DFT results

Formula; Space group; System; Functional; Remark; Result
Cs2PbHgCl6; Fm-3m; -3.6% uniaxial strain along [111]; DFT-PBEsol; -; calculated lowest direct bandgap 2.153 eV
alpha-sodium monouranate; -; -; DD-r²SCANH+SOC; -; calculated lowest direct bandgap 4.866 eV
Ti2SnPtS8; P3m1; -; DFT-HSE06; -; calculated lowest direct bandgap 1.217 eV
monoclinic hafnium triselenide (HfSe3); P21/m; +1.5% uniaxial strain parallel to [010]; DFT (LDA); doubtful: the result may owe much to the strain of another method's geometry; calculated lowest direct bandgap 0.727 eV
orthorhombic C6H10N2O4; Ibam; at 6 GPa; DD-r²SCANH; -; calculated lowest direct bandgap 3.326 eV
rhombohedral Ba3W2O9; R-3m; at 3 GPa; DFT-HSE06; -; calculated lowest direct bandgap 4.228 eV
tetragonal CsNa2PSe4; I-42m; -; DD-PBE0; -; calculated lowest direct bandgap 3.319 eV
Cs3NaTe4; Immm; -0.8% uniaxial strain along [001]; DFT-HSE06; -; "calculated lowest direct bandgap 1.568 eV; strain energy 0.255 meV per atom; longitudinal stress in uniaxial tension (+) or compression (−) -0.170 GPa"